| compound | symmetry | system | method | remark | result |
|---|---|---|---|---|---|
| FeCo4Ni | P3m1 | - | DFT (PBEsol) | - | formation energy per atom 0.0 eV per atom |
| pilsenite (Bi4Te3) | R-3m, no. 166 | Sb-on-Bi substitution (Sb_Bi) (6-fold site), Sb doping level: 6.25% | HSE06 hybrid DFT | - | calculated energy gap between occupied and unoccupied states 0.000 eV |
| Ni3Si4 | C2/m, no. 12 | - | r2SCAN meta-GGA | - | electronic density of states near the Fermi level (within about 0.4 eV) 0.306 states/eV per atom |
| trinickel silicide | I4/mmm, no. 139 | (100) face, 5.2-Å-thick slab | r2SCAN meta-GGA | - | average nearest-neighbor distance ⟨d_NN⟩ 2.360 Å; distance between the top and bottom atomic planes of the slab 3.661 Å; minimum nearest-neighbour distance 2.329 Å |
| ordered In0.25Ga0.75 | I4/mmm, no. 139 | (100) face, 8.1-Å-thick slab | HISS | doubtful: it includes the strain energy of another functional's geometry | E_surf 0.5 J/m2 |
| MnRh5 | P4/mmm, no. 123 | neutral Rh vacancy (V_Rh) (site 2 of 3), 48-atom supercell | r2SCAN meta-GGA | - | electronic density of states near the Fermi level (within about 0.4 eV) 1.145 states/eV per atom; net spin magnetic moment per cell 0.077 Bohr magnetons; maximum local spin moment 3.732 Bohr magnetons; spin polarization P close to the Fermi level 2.31 % |
| Zn7S4Se3 | R3, no. 146 | neutral Se-on-S antisite (Se_S) (site 1 of 2), 28-atom supercell | DFT (PBEsol) | - | calculated largest energy gap near the Fermi level 1.652 eV; calculated energy gap between occupied and unoccupied states 1.652 eV |
| Nb2PdSi2 | P4/mbm, no. 127 | (100) face, 12.8-Å-thick slab | HISS | - | vacuum work function 3.7 eV |
| FeCo2Ga | Fm-3m | Sn substituting for Co, 1 in 16 | r2SCAN meta-GGA | - | lattice parameter along the a axis 5.759 Å; avg. dopant–NN distance (8 neighbors) 2.650 Å; relative change in mean atomic volume 4.731 % |
| Rh2Cd5 | Pbam, no. 55 | neutral Ar at an interstitial site (Ar_i), 28-atom supercell | r2SCAN+SOC | - | electronic density of states near the Fermi level (within about 0.4 eV) 0.348 states/eV per atom |
| ScZrIn | P63/mmc, no. 194 | (10-10) face, 17.3-Å-thick slab | HSEsol+SOC | doubtful: it includes the strain energy of another functional's geometry | E_surf 1.5 J/m2 |
| Ti2Ag | I4/mmm, no. 139 | (101) face, 11.3-Å-thick slab | r2SCAN meta-GGA | - | average nearest-neighbor distance ⟨d_NN⟩ 2.771 Å; distance between the top and bottom atomic planes of the slab 10.05 Å; minimum nearest-neighbour distance 2.649 Å |
| ScZrZn2 | Cmcm, no. 63 | (010) face, 14.0-Å-thick slab | BEEF-vdW | - | vacuum work function 4.1 eV |
| Ta6W6S12SbTe11 | P31m, no. 157 | - | HISS | - | electronic density of states near the Fermi level (within about 0.4 eV) 0.390 states/eV per atom |
| InAlSe3 | - | As-on-Se substitution (As_Se) (next to 3 Al) in a sheet, As doping level: 8.33% | r2SCAN meta-GGA | doubtful: the moment doesn't fit the electron count, so bands are partly filled on this k-mesh | net spin magnetic moment per cell 0.778 Bohr magnetons; maximum local spin moment 0.122 Bohr magnetons |
| RhGa4Al | I4/mcm, no. 140 | - | DFT (PBEsol) | - | incompressibility 104 GPa |